Computed values

According to RPBE//rev-vdW-DF2, the surface reaction C$_{2}$H$_{5}$_ads → CH$_{3}$_ads + CH$_{2}$_ads at the Al/Ru-terminated (110) surface of RuAl has an activation barrier from the adsorbed reactant of 1.11 eV.
At the PBEsol on r2SCAN geometries level, one impact of a neutral 15 eV Ar atom on reconstructed F-terminated amorphous SiO$_{2}$ (incident along the normal, aimed at a point 0.1 Å from the highest atom, which is F, on a line that passes 0.10 Å from F 0.8 Å above the top and 1.02 Å from Si 0.4 Å below the top, slab at 0 K) (remark: not checked against measurements; a longer run might end differently; one trajectory, not a mean; a learned potential made the glass) shows a lasting energy change (of the relaxed slab holding the Ar and whatever left it, at rest, over the untouched slab and the free projectile) of 3.42 eV.
According to transition-state theory with Eckart tunneling on PBE0-D3(BJ)//ωB97X-D3(BJ) (ωB97X-V for some structures), the gas-phase proton-transfer reaction W(NH$_{2}$)F$_{5}$ + NH$_{3}$ → W(NH$_{2}$)$_{2}$F$_{4}$ + HF (remark: the same calculation in ωB97M-V missed its lab check on rates) has a log10 of the rate constant in cm³ molecule⁻¹ s⁻¹ (100 °C, high-pressure limit) of -22.5, a log10 of the rate constant in cm³ molecule⁻¹ s⁻¹ (200 °C, high-pressure limit) of -20.7, a log10 of the rate constant in cm³ molecule⁻¹ s⁻¹ (300 °C, high-pressure limit) of -19.5 and a log10 of the rate constant in cm³ molecule⁻¹ s⁻¹ (400 °C, high-pressure limit) of -18.6.
According to r2SCAN on HSE06 geometries, a vacancy of Ge next to interstitial F in diamond-cubic Ge in Fd-3m (at the measured lattice, charge -1, spin 1, about Cs symmetry, nucleus: Ge with 4 Ge at 2.45 to 2.53 Å, 4.39 Å from the atom with the most spin, mean of 2 alike) (remark: the ground state is unsure; probably depends on the cell's size; the isotropic part lacks core polarization) has an isotropic ⁷³Ge hyperfine coupling a of -16.2 MHz and an axial ⁷³Ge hyperfine coupling b (A∥ = a + 2b) of -1.26 MHz.
At the DD-PBE0 on HSE06 geometries level, a substitutional sulfur impurity at the oxygen site in rocksalt MgO (charge +3, spin 1/2, about C1 symmetry, nucleus: O with 1 S at 1.69 Å and 4 Mg at 2.08 to 2.30 Å, 1.69 Å from the atom with the most spin) (remark: this charge is never the stable one) shows an isotropic ¹⁷O hyperfine coupling a of 1.13 MHz, an axial ¹⁷O hyperfine coupling b (A∥ = a + 2b) of -5.61 MHz, a quadrupole coupling eQVzz/h of ¹⁷O of -13.8 MHz and a net spin on the atom (in its Voronoi cell) of 0.013 electrons.
At the r2SCAN+rVV10 level, dicobalt hexacarbonyl tert-butylacetylene adsorbed on bare InP(110) (coverage 0.68 per nm², intact) shows a net Bader charge on the adsorbate of -0.07 e and a vacuum level shift on adsorption of -0.85 eV.
According to r2SCAN-D4//ωB97X-D3(BJ), the gas-phase dissociative electron attachment e⁻ + YCl3(PMe3) → YCl2(PMe3)⁻ (as loosely held pieces) + Cl (remark: not checked against measurements; a ground state's spin is unsure) has a thermochemical threshold energy at 0 K of 5.37 eV.
According to DFT-HSE06, the tantalum-strontium pair ($\mathrm{Ta_{Hf}}$–$\mathrm{Sr_{Hf}}$) in monoclinic HfO$_{2}$ (charge -2, spin 1/2, about C1 symmetry, nucleus: O with 1 Ta at 2.04 Å and 2 Hf at 2.06 to 2.12 Å, 2.04 Å from the atom with the most spin) (remark: the sign means little, as η is near 1) has a quadrupole coupling eQVzz/h of ¹⁷O of 1.81 MHz and a field-gradient asymmetry η of 1.
According to r2SCAN+rVV10 on rev-vdW-DF2 geometries, an ordered monolayer of the sulfonic acid C10H5F17O3S (R-SO3H → RSO3* + ½ H2, R = 1H,1H,2H,2H-perfluorodecyl) on clean TiN(100) (3.2 molecules per nm², 2 per cell) (remark: this kind of calculation missed its lab check; such changes were mostly too negative) has a change in work function on coating of 2.30 eV.
According to PBEsol on r2SCAN+rVV10 geometries, an unsupported 6-cation-layer Hf$_{0.5}$Zr$_{0.5}$O$_{2}$ ($\bar{1}$11) slab cleaved from the monoclinic P21/c phase (Hf and Zr in alternate planes, bare, doped with 2 Dy for Hf and 1 O vacancy per 44 Å² cell, dopants in the second cation layer) (remark: not checked against measurements; includes a move of the O vacancy to the surface) has a solution energy (taking up bixbyite Dy2O3 and giving off monoclinic HfO2) of 0.170 eV per Dy and a change on doping in the vacuum-level step (face near the dopants minus far face) of -0.37 eV.
According to ωB97M-V/SMD//B3LYP-D4, the second transition state in the aqueous cleavage of the Si-N bond of Si(NH2)2(OH)-NH2 (a cluster model of silicon nitride) by two HF (3 further explicit waters, etchant at 1 mol/L, its parts already together, associative path; at this point: H transfer) has a Si-N Wiberg bond order (bond to the leaving group) of 0.42, an intrinsic atomic orbital charge on the central Si of 1.84 e and an intrinsic atomic orbital charge on the leaving N of -0.77 e.
According to RPBE, diffusion of the interstitial C along the coincidence interface of Al-terminated θ-CuAl2(001) with Ta-terminated WC-type TaN(0001) (matched at 3:15 surface cells, rotated by 15°, TaN strained by 0.1% and -3.7%) (remark: the same calculation in r2SCAN missed its lab check; an idealized interface; some host atoms leave their sites in the lowest form) has a migration barrier (along [010]) of 1.12 eV, a migration barrier (along [-100]) of 1.12 eV, a migration barrier in the easiest direction minus the bulk's of 0.34 eV and a migration barrier in the easiest direction minus the bulk's, plus the segregation energy of -0.08 eV.
At the r2SCAN ΔSCF level, the vacancy-silicon pair ($\mathrm{V_{Y}}$–$\mathrm{Si_{Y}}$) in C-type Y$_{2}$O$_{3}$ (charge -2, on the Y site with 6 O at 2.25 to 2.33 Å, atom: Si with 4 O at 1.64 to 1.69 Å, part of the defect) (remark: such values missed their lab check; the frozen core may make Si's shifts 10 to 20% too large) shows a core-level Si 2p binding-energy shift (relative to Si on Y's site at charge +1) of -0.83 eV, an initial-state part of the Si 2p shift (relative to Si on Y's site at charge +1) of -0.87 eV and a final-state (screening) part of the Si 2p shift (relative to Si on Y's site at charge +1) of 0.04 eV.
At the binary-encounter-Bethe (BEB) theory on G0W0 levels//ωB97X-D3(BJ) level, gaseous SiMe2(SiMe3) (name: dimethyl(trimethylsilyl)silicon) (remark: not checked against measurements) shows an electron-impact ionization rate coefficient (Maxwellian electrons, kT = 2 eV) of 1.1e-15 m³/s, an electron-impact ionization rate coefficient (Maxwellian electrons, kT = 3 eV) of 6.9e-15 m³/s, an electron-impact ionization rate coefficient (Maxwellian electrons, kT = 5 eV) of 3.9e-14 m³/s and an electron-impact ionization rate coefficient (Maxwellian electrons, kT = 10 eV) of 1.9e-13 m³/s.
At the r2SCAN ΔSCF on r2SCAN+rVV10 geometries level, a surface Ir atom (bonded to 9 Ir, and to Cl and Nb of the adsorbate; 0.1 Å above the adsorbate-free surface's top heavy atom; one of 2 alike) beside intact adsorbed NbCl5 on pristine Ir(111) (coverage 0.98 per nm²) (remark: its lab check passed, but had no case like this) shows a core-level Ir 4f7/2 binding energy (from the Fermi level, calibrated to one measured line) of 60.56 eV, a core-level Ir 4f7/2 binding-energy shift (relative to the substrate's own line) of -0.25 eV, an initial-state part of the Ir 4f7/2 shift (relative to the substrate's own line) of -0.30 eV and a final-state (screening) part of the Ir 4f7/2 shift (relative to the substrate's own line) of 0.05 eV.
According to DFT-HSE06, an O vacancy with Mg in place of Hf beside it near the interface of amorphous HfO2 on amorphous In2O3 (0.6 Å into the amorphous In2O3 from interface 1) (remark: one site in one model) has a net spin moment (charge state +2) of 0.00 μB.
According to r2SCAN+rVV10//rev-vdW-DF2, adsorbed SiCl$_{4}$ on tetragonal WSi$_{2}$(112) (Si termination, 8.0 Cl/nm² preadsorbed) (1.24 nm² cell) (remark: the same calculation in rev-vdW-DF2 missed its lab check on clean surfaces; the surface itself rearranges; the layer has a lower arrangement that the search missed; may include a further rebuilding of the surface) has an adsorption energy (negative if bound) of -0.36 eV and a change in adsorption energy from the clean surface (positive if weaker) of 0.07 eV.
At the PBEsol on r2SCAN+rVV10 geometries level, perovskite SrZrO3 with 1 N for O and 1 F for O in 8 formula units (lowest arrangement found, stress-free, space group P1, pseudocubic axes a ≤ b ≤ c) (remark: not checked against measurements) shows a mean Born effective charge of F along a of -1.25 e, a mean Born effective charge of F along b of -1.28 e and a mean Born effective charge of F along c of -2.77 e.
At the DFT-r2SCAN level, an ordered alloy with Re on 1 of 16 W sites in W in Im-3m (neutral W15Re cell of symmetry Pm-3m) (remark: good to about 1 Å³) shows a volume change per Re atom (from the pure host) of -1.2 Å³.
According to RPBE, NbN in Fm$\bar{3}$m, No. 225 (under a constant hydrostatic tension of 2 GPa, in tension along [111], other stresses relaxed, stress and strain counted from the hydrostatic state) (remark: not checked against measurements; in r2SCAN the structure is unstable, or nearly so, even before it's strained; another distortion may set in much earlier; earlier instabilities weren't tested) has an ideal tensile strength (first peak of the true stress) of 86.9 GPa and an engineering tensile strain at the peak stress of 50 %.
At the DFT-r2SCAN level, Cr migration by the vacancy mechanism in Ni3Si in Pm-3m (on Ni's site, paired with a vacancy of Ni, rich limits set by the pure elements or spontaneous vacancies, ignoring other compounds) (remark: this method missed its lab check; an upper bound; diffusion in real samples may be far faster) shows an activation energy of diffusion with equilibrium vacancies (Ni-rich) of 2.60 eV and an activation energy of diffusion with equilibrium vacancies (Si-rich) of 2.02 eV.
According to DFT (LDA), a coherent, periodic (110) multilayer of perovskite-phase SrTiO$_{3}$ and SrZrO$_{3}$ (3 and 1 cation planes in turn, stress-free, space group P21, pseudocubic axes a ≤ b) (remark: the same calculation in PBEsol on the r2SCAN+rVV10 structure missed its lab check) has an optical permittivity along a of 5.73, an optical permittivity along b of 5.80 and an optical permittivity along c of 5.48.
At the DFT-r2SCAN level, In2O3 (Ia-3) with Mo on 3.12% of the In sites (9.5×10²⁰ cm⁻³) (periodic array of neutral dopants, site beside 6 O, at the undoped r2SCAN lattice, site symmetry -3, no spin-orbit coupling) (remark: the same calculation in HSE06 missed its lab check; another form is close in energy, and other methods may prefer it; dopant states pin the Fermi level, so the carrier count is an estimate) shows a calculated change in the band gap on doping (between the host-like band edges) of 0.094 eV.
According to DD-PBE0, an O vacancy holding one H in amorphous In-W oxide (In:W = 5:1) (mean over sites, Fermi level at the conduction band minimum, against ½O2 and ½H2) (remark: a learned potential made the glass; not checked against measurements; single trapped electrons weren't searched, and may be lower in hybrids; some of its traps are shallow in r2SCAN, and may ionise in a larger cell) has a formation energy (charge -1) of 3.71 eV.
According to r2SCAN + T-matrix and Boltzmann transport, a substitutional chromium impurity at the zinc site in wurtzite ZnO in P6$_{3}$mc, No. 186 (charge +1, 3 unpaired electrons, no free-carrier scattering, 1e20 defects/cm³) (remark: this method missed its lab check on dopants that give free carriers; the defect's scattering is probably a little low; leaves out scattering by the defect's spin or reorientation) has a mean phonon-defect scattering rate (1.5 THz) of 9.8 ns⁻¹, a mean phonon-defect scattering rate (2 THz) of 35 ns⁻¹, a mean phonon-defect scattering rate (3 THz) of 28 ns⁻¹ and a mean phonon-defect scattering rate (4 THz) of 22 ns⁻¹.
At the r2SCAN ΔSCF on r2SCAN+rVV10 geometries level, a C atom (in C6MoO5; bonded to O and Mo; one of 5 alike) of reacted Mo(CO)6 (split into C6MoO5 (on Al) and O (on Al)) on pristine Al(111) (coverage 0.91 per nm²) (remark: not checked against measurements; other products may be lower) shows a core-level C 1s binding-energy shift (relative to C bonded to O and Mo in gaseous hexacarbonylmolybdenum, after adding the adsorbate-free surface's work function) of -3.20 eV, an initial-state part of the C 1s shift (relative to C bonded to O and Mo in gaseous hexacarbonylmolybdenum, after adding the adsorbate-free surface's work function) of -0.98 eV and a final-state (screening) part of the C 1s shift (relative to C bonded to O and Mo in gaseous hexacarbonylmolybdenum, after adding the adsorbate-free surface's work function) of -2.22 eV.
At the ωB97M-V//r2SCAN+rVV10 level, the ligand transfer F* + CH3COCl → Cl* + CH3COF, which hands Cl to a top Al atom (originally bonded to 3 O and 3 F) on fluorinated α-phase Al$_{2}$O$_{3}$(0001) with 15.3 F per square nanometre (1.37 nm² cell) (remark: not checked against measurements) shows an adsorption energy before reaction (negative if bound) of -0.30 eV and a reaction energy (from the separated reactants to the separated products, in the surface's lowest form found) of 0.84 eV.
According to TASK on r2SCAN geometries, ZnO:Sr (P6₃mc) with [Sr] = 5.9×10²⁰ cm⁻³ (1.39% of Zn sites) (periodic array of neutral dopants, at the undoped r2SCAN lattice, no spin-orbit coupling) (remark: not checked against measurements) has a band velocity relative to the undoped band's (corrected for the array's band folding, conduction band, at the level that one electron per dopant would reach) of 1, a spectral weight kept by the unfolded band (conduction band, at the level that one electron per dopant would reach) of 97 %, a share of the band on Sr (conduction band, at the level that one electron per dopant would reach) of 0.2 % and a share of the band on the replaced atom before doping (conduction band, at the level that one electron per dopant would reach) of 0.7 %.
At the r2SCAN-D4/SMD//B3LYP-D4 level, the reaction in water in which H$_{2}$O$_{2}$, acting with NH$_{3}$, oxidizes the Si–Ge bond of SiH$_{3}$-GeH$_{3}$ (a molecular model of SiGe) (3 further explicit waters, etchant at 1 mol/L, its parts already together, multistep oxidation) (remark: this method missed its lab check; ωB97M-V's barriers for Ge and SiGe are far above those from measured etch rates) shows a Gibbs energy barrier at 25 °C (largest rise from the reactants or any minimum reached first) of 52.3 kJ/mol and a log10 of the Eyring rate per bond in s⁻¹ (25 °C, 1 mol/L of preassociated etchant) of 3.6.
According to harmonic transition-state theory on rev-vdW-DF2, the reaction Hf(CH3)Cp2* → HfCp2* + CH3* on Hf/N-terminated HfN(100) (remark: this method missed its lab check on barriers; the saddle has no imaginary mode on a rigid slab) has a log10 of the forward rate constant in s⁻¹ (200 °C) of 8.0, a log10 of the forward rate constant in s⁻¹ (300 °C) of 8.9, a log10 of the forward rate constant in s⁻¹ (400 °C) of 9.5 and a log10 of the backward rate constant in s⁻¹ (300 °C, per site at unit coverages) of 5.7.
At the DFT-r2SCAN level, a substitutional chromium impurity at the aluminum site in wurtzite AlN (net spin 2 μB at charge +1 and 3 μB at charge 0) (remark: such values missed their lab check) shows an emission width at 0 K (electron capture at charge +1) of 0.61 eV and an emission width at 0 K (hole capture at charge 0) of 0.58 eV.
According to PW6B95-D3(BJ)//ωB97X-D3(BJ), the reactant complex of the gas-phase ligand exchange InH2F + BH3 → InH3 + BH2F (singlet) (remark: not checked against measurements) has an enthalpy at 298 K relative to the separated reactants of -118.6 kJ/mol.